Calculated properties

Compound, Space group, Theory, Result
triclinic C7H20ClO2PSi2, No. 2, r2SCAN+rVV10, E(VB) − E(VB−1) 0.00 eV
orthorhombic Ga2GeO5, No. 58, r2SCAN meta-GGA, 4s orbital population per Ga atom (occupied states) 0.5; barycentre of the filled part of the Ga 4s band referenced to the valence band edge E_v -5.79 eV; 4p orbital population per Ga atom (occupied states) 0.7; barycentre of the filled part of the Ga 4p band referenced to the valence band edge E_v -3.53 eV; 4s orbital population per Ge atom (occupied states) 0.6; barycentre of the filled part of the Ge 4s band referenced to the valence band edge E_v -7.27 eV
orthorhombic Pt2IrRh2, No. 71, r2SCAN meta-GGA, elastic constant C44 171 GPa; elastic constant C55 105 GPa; elastic constant C66 174 GPa
ThSi2-type GdSi2, -, r2SCAN meta-GGA, incompressibility 89 GPa
monoclinic SrGeSe2, No. 15, r2SCAN+rVV10 shifted to the HSE06 gap, refractive index at 589 nm nearly parallel to a* 3.12; refractive index along the b axis at 589 nm 3.34; principal refractive index at 589 nm (axis inclined 8° to c) 3.34
orthorhombic CrCa3N3, No. 63, r2SCAN meta-GGA, effective mass of electrons 0.96 m₀
monoclinic Rh4Ge3Si, No. 6, r2SCAN meta-GGA, incompressibility 177 GPa
triclinic C12H34Cl2N2O2, No. 2, r2SCAN+rVV10, effective mass of electrons 0.99 m₀